Simulation summary

Formula  Space group  Theory  Calculated band gap [eV]
AuCu  Pm-3m  hybrid DFT (HSE06)  0.00